DFT results

HSE gives Ba3Mg2Cu2P4 (P-3m1) a formation energy of -0.96 eV/atom.